Task: estimate the ωB97M-V//PBE0-D3(BJ) result for the gas-phase reaction Co(acac)(CO)2 → Co(acac)(CO) + CO (acac: acetylacetonato) (remark: this method missed its lab check; a ground state's spin is unsure).
Answer: bond dissociation enthalpy at 298 K 74.1 kJ/mol, Gibbs energy of reaction at 298 K and 1 bar 32 kJ/mol, Gibbs energy of reaction at 500 K and 1 bar 2 kJ/mol and Gibbs energy of reaction at 700 K and 1 bar -27 kJ/mol

Task: estimate the r²SCAN+rVV10 result for a (111)-cut slab of r-phase (R3) HfO$_2$ with 3 cationic layers and vacuum on both sides (surfaces labeled by the direction of P in the as-cut film, nothing adsorbed, axes of the 5.1 × 5.1 × 5.1 Å cell) (remark: not checked against measurements; the film left that phase as it relaxed, and what it became depends on the search).
Answer: excess energy per surface area (mean of both faces, relative to the crystal) 1.356 J/m², energy relative to the bulk monoclinic (P21/c) phase 810.4 meV per cation and vacuum level at the polarization's positive face minus that at its negative face 0.00 eV

Task: estimate the PBEsol on HSE06 geometries result for interstitial H (charge -1; 0.8 Å into the amorphous SiO2 from the interface; nearest its centre are H at 0.0 Å, Si at 1.5 Å and O at 2.2 Å) in a stack of interface model of monoclinic HfO$_2$(001) on a-SiO$_2$ (remark: atoms' shifts narrowly missed their lab check; one small model of the interface).
Answer: initial-state Hf 4f binding-energy shift caused by the defect (one atom 3.3 Å from the defect's centre) -0.39 eV and initial-state Si 2p binding-energy shift caused by the defect (one atom 3.5 Å from the defect's centre) -0.64 eV

Q: What does r²SCAN+rVV10 give for the reaction SiMe3(NMe2) → SiMe3* + NMe2* (dissociative adsorption) on bare Cu(110) (1.08 nm² cell)?
A: The Si-N distance at the transition state (a bond that the reaction breaks) is 2.26 Å and the lower bound on the transition state's imaginary frequency is 212 cm-1.

Q: What does RPBE//rev-vdW-DF2 give for Mo(NH$_3$)F* → Mo(NH$_2$)(HF)* on the Mo/N-terminated β-Mo$_2$N(001) surface (remark: this method puts whole depositions too far uphill)?
A: The reaction energy (each species adsorbed separately) is 0.98 eV.

Task: estimate the r²SCAN on r²SCAN+rVV10 geometries result for the reaction Si-C + H2O → Si-OH + H-C of one molecule with one Si-C bond in organosilicate glass (SiCOH) with 25% of its bridges as Si-CH$_2$-Si (Si$_{32}$C$_{16}$O$_{48}$H$_{32}$ model) (scissile bond of 1.84 Å chosen to give a low-energy transition structure, attacked Si center bearing 2 O and 2 C, departing C bearing 2 H and 2 Si, angled 105°, 113° and 122° from that bond) (remark: the same calculation in r2SCAN+rVV10 missed its lab check on reaction energies; the glass is a bond-switching model).
Answer: reaction energy (from the free gas and the empty glass, negative if favourable) -0.48 eV

Task: estimate the hybrid DFT (HSE06) result for a native oxygen interstitial ($\mathrm{O_{i}}$) in monoclinic Ga$_2$O$_3$ (lowest-energy structure taken separately for each charge) (remark: the supercell may bias an open shell's anisotropy; not checked against measurements).
Answer: transition level above the valence band top at a hydrostatic volume change of -1.5% (+1/0) 1.452 eV, transition level above the valence band top at a hydrostatic volume change of +1.5% (+1/0) 1.476 eV, transition level above the valence band top at -2% biaxial strain in the (001) plane (+1/0) 1.443 eV, transition level above the valence band top at +2% biaxial strain in the (001) plane (+1/0) 1.357 eV, transition level above the valence band top at -1% strain under uniaxial stress along [100] (+1/0) 1.439 eV and transition level above the valence band top at +1% strain under uniaxial stress along [100] (+1/0) 1.485 eV

Q: What does r²SCAN+rVV10//rev-vdW-DF2 give for the dissociation of adsorbed Al(N(CH$_3$)$_2$)Cl into Al(N(CH$_3$)$_2$)* and Cl* on Al-terminated γ-TiAl(110) (remark: this method puts whole depositions too far uphill; the slab's lower magnetic state isn't used)?
A: The reaction energy (each species adsorbed separately) is 0.92 eV.